First-principles data

InAs (F-43m) with Se on 3.7% of the As sites (6.6×10²⁰ cm⁻³), periodic array of neutral dopants, at the undoped r2SCAN+rVV10 lattice, no spin-orbit coupling / DFT-r2SCAN (remark: not checked against measurements; the sampled k-points may miss some valleys) / Fermi level above the conduction band edge 1.352 eV
P63mc GaN containing 1.2×10²¹ cm⁻³ of Se_N substitutional defects (2.78% of N sites), neutral dopants arranged periodically, fixed undoped r2SCAN cell, without spin-orbit interaction / HSE06 on r2SCAN geometries (remark: not checked against measurements) / Fermi level above the conduction band edge (undoped host with as many electrons in jellium) 1.370 eV
Ge (Fd-3m) doped with 1.56 at.% substitutional P (6.8×10²⁰ cm⁻³), periodic dopants in the neutral charge state, undoped r2SCAN lattice vectors, spin-orbit effects omitted, bottom of the conduction band taken at L / LAK on r2SCAN geometries (remark: not checked against measurements; the sampled k-points may miss some valleys) / Fermi level above the conduction band edge 0.341 eV
ZnO (space group P63mc) with 2.08% Nb occupancy of the Zn sites (8.8×10²⁰ Nb atoms per cm³), periodic array of neutral dopants, at the undoped r2SCAN lattice, site symmetry m, no spin-orbit coupling / DFT-r2SCAN (remark: not checked against measurements; another form is close in energy, and other methods may prefer it) / Fermi level above the conduction band edge (undoped host with as many electrons in jellium) 1.481 eV
heavily tin-doped GaAs (F-43m, 1.4×10²¹ dopant atoms/cm³ on 6.25% of the gallium sites), neutral dopants arranged periodically, fixed undoped r2SCAN cell, without spin-orbit interaction / TASK on r2SCAN geometries (remark: not checked against measurements; the Fermi level is uncertain; the sampled k-points may miss some valleys) / Fermi level above the conduction band edge 0.715 eV
Ge-doped In2O3 (Ia-3, 9.5×10²⁰ cm⁻³, 3.12% of In sites substituted), periodic supercell, dopant charge state q = 0, site next to 6 O, undoped r2SCAN cell parameters, site point group -3, SOC not included / TASK on r2SCAN geometries (remark: not checked against measurements; another form is close in energy, and other methods may prefer it) / Fermi level above the conduction band edge (undoped host with as many electrons in rigid bands) 1.110 eV / density of states at the Fermi level (undoped host with as many electrons in rigid bands) 1.6e+21 per eV per cm³
heavily germanium-doped GaAs (F-43m, 1.4×10²¹ dopant atoms/cm³ on 6.25% of the gallium sites), neutral dopants arranged periodically, fixed undoped r2SCAN cell, without spin-orbit interaction / HSE06 on r2SCAN geometries (remark: not checked against measurements) / Fermi level above the conduction band edge (undoped host with as many electrons in rigid bands) 0.851 eV / density of states at the Fermi level (undoped host with as many electrons in rigid bands) 7.5e+21 per eV per cm³
F-43m InAs host with tin incorporated at 3.7% of the indium lattice positions (6.6×10²⁰ cm⁻³), periodically repeated neutral impurity, at the pure host's r2SCAN+rVV10 lattice constants, SOC not included / HSE06 on r2SCAN geometries (remark: not checked against measurements) / Fermi level above the conduction band edge (undoped host with as many electrons in rigid bands) 1.391 eV / density of states at the Fermi level (undoped host with as many electrons in rigid bands) 3.3e+21 per eV per cm³
Si3Ge (P-4m2) with P on 4.17% of the Si sites (1.5×10²¹ cm⁻³), ordered alloy, periodic array of neutral dopants, site beside 4 Si, at the undoped r2SCAN lattice, site symmetry -42m, no spin-orbit coupling / LAK on r2SCAN geometries (remark: not checked against measurements; another form is close in energy, and other methods may prefer it; the sampled k-points may miss some valleys) / Fermi level above the conduction band edge (undoped host with as many electrons in jellium) 0.492 eV
Ge (Fd-3m) doped with 1.85 at.% substitutional P (8.1×10²⁰ cm⁻³), periodic dopants in the neutral charge state, undoped r2SCAN lattice vectors, spin-orbit effects omitted, bottom of the conduction band taken at L / LAK on r2SCAN geometries (remark: not checked against measurements; the sampled k-points may miss some valleys) / Fermi level above the conduction band edge (undoped host with as many electrons in jellium) 0.397 eV
R3m InGaZnO4 with 25% of the Zn atoms replaced by W (3.1×10²¹ cm⁻³), gallium and zinc occupying different crystal layers, neutral dopant superlattice, r2SCAN cell parameters of the undoped host, site symmetry m (C_s), SOC excluded / HSE06 on r2SCAN geometries (remark: not checked against measurements; another form is close in energy, and other methods may prefer it) / Fermi level above the conduction band edge (undoped host with as many electrons in rigid bands) 2.006 eV / density of states at the Fermi level (undoped host with as many electrons in rigid bands) 3.2e+21 per eV per cm³
SnO2 (tetragonal, P42/mnm) with 4.17% Ta occupancy of the Sn site (1.1×10²¹ cm⁻³), neutral dopants arranged periodically, fixed undoped r2SCAN cell, without spin-orbit interaction / DFT-r2SCAN (remark: not checked against measurements) / Fermi level above the conduction band edge (undoped host with as many electrons in rigid bands) 1.293 eV / density of states at the Fermi level (undoped host with as many electrons in rigid bands) 1.8e+21 per eV per cm³